Simulation summary

Within GGA-PBEsol, Zr₆FeZn in C2/m is found to have a DOS near EF (about ±0.4 eV) of 0.949 states/eV per atom, a near-EF spin polarization of 1.31 % and a maximum site-projected spin moment of 0.748 Bohr magnetons.
Neutral O in an interstitial position in Ir₇Pt in Fm3̄m (32 atoms/cell) was studied in r²SCAN, where its DOS near EF (about ±0.4 eV) equals 1.001 states/eV per atom.
NiCu in P63/mmc was studied in GGA-PBEsol, where its DOS near EF (about ±0.4 eV) equals 1.162 states/eV per atom.
A neutral Sb antisite on the Hf site (3-fold site) in Hf₃C₂Sb in P6₃/mmc (48 atoms/cell) was studied in optB88-vdW, where its DOS near EF (about ±0.4 eV) equals 0.345 states/eV per atom.
Within r²SCAN, Zn substituting for Al in MoRu3Al2 in P4/mmm (1 in 8) is found to have a DOS near EF (about ±0.4 eV) of 0.633 states/eV per atom.
Within GGA-PBEsol, a neutral O-site vacancy (site 2 of 3) in NiTl₂PbO₆ in C2 (30 atoms/cell) (remark: doubtful: the cell isn't fully relaxed) is found to have a DOS near EF (about ±0.4 eV) of 0.297 states/eV per atom, a near-EF spin polarization of -9.59 %, a net magnetic moment of the simulation cell (spin only) of 2.048 Bohr magnetons and a maximum site-projected spin moment of 1.372 Bohr magnetons.
TiW₄Si₁₀ in I4/mmm was studied in GGA-PBEsol, where its DOS near EF (about ±0.4 eV) equals 0.203 states/eV per atom.
I substituting for Te (6-fold site) in a sheet of Bi₃Te₄ (with 25% iodine) was studied in optB88-vdW (remark: doubtful), where its DOS near EF (about ±0.4 eV) equals 0.575 states/eV per atom.